We ran ωB97X-D3(BJ) on gaseous AlMe(vinyl)⁺ (singlet, cation of: methyl(vinyl)aluminium) and found that its Hirshfeld charge on Al is 0.94 e, its Hirshfeld charge on the CH₃ ligand is 0.02 e and its Hirshfeld charge on the vinyl group is 0.04 e.
When gaseous Al(O2CH)2⁻ (singlet, rearranged, anion of: bis(formato)aluminium) is calculated with ωB97X-D3(BJ), the Hirshfeld charge on Al is 0.03 e.
When gaseous AlCl2(OSiH3)⁺ (doublet, cation of: dichloro(siloxo)aluminium) is calculated with ωB97X-D3(BJ), the Hirshfeld charge on Al is 0.69 e, the Hirshfeld net atomic charge on each chlorine is -0.11 e, the Hirshfeld charge on the siloxo ligand is 0.51 e, the unpaired spin population on aluminum from Hirshfeld analysis is 0.01, the Hirshfeld spin population on each Cl atom is 0.00 and the Hirshfeld spin population on the siloxo ligand is 0.97.
We ran ωB97X-D3(BJ) on gaseous Al(OMe)3 (name: trimethoxoaluminium) and found that its Hirshfeld charge on Al is 0.71 e and its Hirshfeld charge per OMe ligand is -0.24 e.
We ran ωB97X-D3(BJ) on gaseous AlMeCl2⁻ (doublet, anion of: dichloro(methyl)aluminium) and found that its Hirshfeld charge on Al is 0.09 e, its Hirshfeld charge on the CH₃ ligand is -0.33 e, its Hirshfeld net atomic charge on each chlorine is -0.38 e, its unpaired spin population on aluminum from Hirshfeld analysis is 0.76, its CH3 spin population (Hirshfeld) is 0.11 and its Hirshfeld spin population on each Cl atom is 0.07.
When gaseous AlHMe⁻ (singlet, anion of: hydrido(methyl)aluminium) is calculated with ωB97X-D3(BJ), the Hirshfeld charge on Al is -0.32 e, the Hirshfeld charge on the terminal H atom bonded to the central Al is -0.28 e and the Hirshfeld charge on the CH₃ ligand is -0.41 e.
When gaseous AlF(OH)2⁻ (doublet, anion of: fluorodihydroxoaluminium) is calculated with ωB97X-D3(BJ), the Hirshfeld charge on Al is 0.13 e, the Hirshfeld charge on F is -0.39 e, the q_min (Hirshfeld, one OH ligand) is -0.38 e, the highest net Hirshfeld charge of any hydroxido ligand is -0.36 e, the unpaired spin population on aluminum from Hirshfeld analysis is 0.80 and the unpaired spin population on fluorine from Hirshfeld analysis is 0.04.
When gaseous AlMe3(PH3)⁺ (doublet, cation of: trimethyl(phosphine)aluminium) is calculated with ωB97X-D3(BJ), the Hirshfeld charge on Al is 0.51 e, the minimum Hirshfeld partial charge on any one CH3 ligand is -0.10 e, the highest Hirshfeld charge on any one methyl ligand is 0.26 e, the phosphine ligand charge (Hirshfeld) is 0.43 e, the unpaired spin population on aluminum from Hirshfeld analysis is 0.13 and the lowest Hirshfeld spin population among the CH3 ligands is 0.05.
We ran ωB97X-D3(BJ) on gaseous AlCpCl2⁻ (doublet, rearranged, anion of: dichloro(cyclopentadienyl)aluminium) and found that its Hirshfeld charge on Al is 0.21 e, its Hirshfeld net atomic charge on each chlorine is -0.36 e, its unpaired spin population on aluminum from Hirshfeld analysis is 0.72 and its Hirshfeld spin population on each Cl atom is 0.07.
When gaseous AlBr3(OMe2) (name: tribromo(dimethyl ether)aluminium) is calculated with ωB97X-D3(BJ), the Hirshfeld charge on Al is 0.34 e, the least positive Hirshfeld charge at a single Br center is -0.23 e, the maximum Hirshfeld atomic charge q_max(Br) is -0.21 e and the Hirshfeld charge on the dimethyl ether ligand is 0.31 e.
We ran ωB97X-D3(BJ) on gaseous Al(allyl)2⁺ (singlet, cation of: bis(allyl)aluminium) and found that its Hirshfeld charge on Al is 0.59 e and its Hirshfeld charge on each allyl ligand is 0.20 e.
We ran ωB97X-D3(BJ) on gaseous AlMe(NH2)⁺ (singlet, cation of: amido(methyl)aluminium) and found that its Hirshfeld charge on Al is 0.99 e, its Hirshfeld charge on the CH₃ ligand is 0.04 e and its Hirshfeld charge of the amido ligand is -0.03 e.
We ran ωB97X-D3(BJ) on gaseous Al(CF3) (name: (trifluoromethyl)aluminium) and found that its Hirshfeld charge on Al is 0.33 e and its Hirshfeld partial charge of the trifluoromethyl (CF₃) ligand is -0.33 e.
We ran ωB97X-D3(BJ) on gaseous AlH2(OH2)⁻ (singlet, in loosely held pieces, anion of: aquadihydridoaluminium) and found that its Hirshfeld charge on Al is -0.34 e.
When gaseous AlCl3(thf) (name: trichloro(tetrahydrofuran)aluminium) is calculated with ωB97X-D3(BJ), the Hirshfeld charge on Al is 0.39 e, the least positive Hirshfeld charge at a single Cl center is -0.26 e, the maximum Hirshfeld atomic charge q_max(Cl) is -0.24 e and the Hirshfeld charge on the tetrahydrofuran ligand is 0.35 e.
When gaseous AlH3(SMe2)⁺ (doublet, cation of: (dimethyl sulfide)trihydridoaluminium) is calculated with ωB97X-D3(BJ), the Hirshfeld charge on Al is 0.53 e, the lowest net charge from Hirshfeld population analysis on any single-atom H ligand of the central Al is -0.10 e, the highest Hirshfeld charge on a terminal H atom bonded to the central Al is 0.01 e, the Hirshfeld charge on the dimethyl sulfide ligand is 0.57 e, the unpaired spin population on aluminum from Hirshfeld analysis is 0.33 and the minimum Hirshfeld spin population on a terminal H atom bonded to the central Al is 0.00.
We ran ωB97X-D3(BJ) on gaseous AlH3(thf)⁻ (doublet, in loosely held pieces, anion of: trihydrido(tetrahydrofuran)aluminium) (remark: the ion is at best metastable) and found that its Hirshfeld charge on Al is -0.19 e and its unpaired spin population on aluminum from Hirshfeld analysis is 0.84.
We ran ωB97X-D3(BJ) on gaseous AlMe(hfac)⁻ (singlet, anion of: (hexafluoroacetylacetonato)(methyl)aluminium) (remark: a ground state's spin is unsure) and found that its Hirshfeld charge on Al is 0.71 e, its Hirshfeld charge on the CH₃ ligand is -0.20 e and its Hirshfeld charge on the hexafluoroacetylacetonato ligand is -1.5 e.
We ran ωB97X-D3(BJ) on gaseous AlEtCl⁺ (singlet, cation of: chloro(ethyl)aluminium) and found that its Hirshfeld charge on Al is 0.92 e, its Hirshfeld fragment charge of C2H5 is 0.11 e and its Hirshfeld charge on Cl is -0.03 e.
When gaseous AlH2(OiPr)⁻ (doublet, anion of: dihydrido(isopropoxo)aluminium) is calculated with ωB97X-D3(BJ), the Hirshfeld charge on Al is -0.06 e, the Hirshfeld charge per terminal H on the central Al atom is -0.24 e, the Hirshfeld charge q(OiPr) is -0.46 e, the unpaired spin population on aluminum from Hirshfeld analysis is 0.81, the Hirshfeld spin population ρ_spin of each single-atom H substituent on the central Al is 0.05 and the integrated Hirshfeld spin density on the isopropoxy group is 0.09.
When gaseous AlMe2(OEt)⁺ (doublet, cation of: ethoxodimethylaluminium) is calculated with ωB97X-D3(BJ), the Hirshfeld charge on Al is 0.77 e, the minimum Hirshfeld partial charge on any one CH3 ligand is 0.03 e, the highest Hirshfeld charge on any one methyl ligand is 0.29 e, the sum of Hirshfeld atomic charges over the ethoxo ligand is -0.08 e, the unpaired spin population on aluminum from Hirshfeld analysis is 0.10 and the lowest Hirshfeld spin population among the CH3 ligands is 0.15.
When gaseous AlH2(hmds)⁺ (doublet, cation of: (bis(trimethylsilyl)amido)dihydridoaluminium) is calculated with ωB97X-D3(BJ), the Hirshfeld charge on Al is 0.54 e, the Hirshfeld charge per terminal H on the central Al atom is -0.12 e, the Hirshfeld charge on the bis(trimethylsilyl)amido ligand is 0.70 e, the unpaired spin population on aluminum from Hirshfeld analysis is 0.04, the Hirshfeld spin population ρ_spin of each single-atom H substituent on the central Al is 0.02 and the Hirshfeld spin population on the bis(trimethylsilyl)amido ligand is 0.92.
We ran ωB97X-D3(BJ) on gaseous AlEtCl2 (name: dichloro(ethyl)aluminium) and found that its Hirshfeld charge on Al is 0.55 e, its Hirshfeld fragment charge of C2H5 is -0.14 e and its Hirshfeld net atomic charge on each chlorine is -0.20 e.
We ran ωB97X-D3(BJ) on gaseous AlH3(CO) (name: carbonyltrihydridoaluminium) and found that its Hirshfeld charge on Al is 0.31 e, its Hirshfeld net atomic charge on each hydrogen is -0.17 e and its charge on the carbonyl ligand from Hirshfeld population analysis is 0.19 e.